First-principles data

crystal, symmetry, case, functional, substitution energy E_sub [eV]
Ca2ZnGa3Al4, No. 115, "Sn_{Ga} center (4-fold site), 1 in 12", SevenNet-l3i5 (machine-learned potential), 0.3